First-principles data

We ran r2SCAN on CuBe3GaO5 (space group R3m) and found that its mean atomic volume is 8.4 Å³/atom.
We ran HSE06 on Ca3Ta2Nb4O12 (space group Pmm2) and found that its κL along a at 300 K (HSE06, BTE) is 26.62 W m⁻¹ K⁻¹, its phononic thermal conductivity κph parallel to the crystallographic b axis at 300 K from the BTE at the HSE06 level is 8.64 W m⁻¹ K⁻¹, its c-axis κl at T = 300 K obtained by solving the BTE at the HSE06 level is 29.58 W m⁻¹ K⁻¹, its Λ50 at 300 K (phonon BTE, HSE06) is 96.5 nm, its κL,avg (300 K, isotopically pure, BTE, HSE06) is 21.98 W m⁻¹ K⁻¹ and its fractional four-phonon scattering rate Γ4/Γ_tot of heat-carrying phonons at 300 K from the HSE06 Boltzmann transport equation (BTE) is 3.2 %.